DFT results

crystal	symmetry	system	method	remark	¹⁰⁵Pd axial hyperfine constant b (with A∥ = a + 2b) [MHz]
tetragonal SrTiO3	I4/mcm	Pd on Ti's site, charge -2, spin 1, about Ci symmetry, nucleus: Pd with 6 O at 2.12 Å, part of the defect and with the most spin	DFT-HSE06	transition-metal guests' couplings missed their lab check; some of the distortion may be the host's own; the orbital term is left out, and may be large	-0.82
rutile TiO2	P42/mnm	Pd on Ti's site, charge +1, spin 1/2, about C1 symmetry, nucleus: Pd with 6 O at 1.94 to 1.98 Å, part of the defect, 1.94 Å from the atom with the most spin	DFT-HSE06	transition-metal guests' couplings missed their lab check; a lower, rearranged state exists; the orbital term is left out, and may be large	5.64